Simulation summary

When monoclinic K3IrF7 [Cm] is calculated with r²SCAN, the E_form is -2.47 eV/atom.
We ran r²SCAN on LaNiPtGa2 [P4/nmm] and found that its average net Bader charge per La atom is 1.62 e, its average net Bader charge per Ni atom is -0.53 e, its average net Bader charge per Pt atom is -1.51 e and its average net Bader charge per Ga atom is 0.21 e.
We ran r²SCAN on PdAgZn2 [P2/m] and found that its CIELAB lightness L* is 89, its a* (CIELAB colour) is 2, its CIELAB yellow-blue coordinate b* is 24 and its C* is 24.
When NaAuF6 [R-3] is calculated with r²SCAN, the volume is 14.2 Å^3/atom.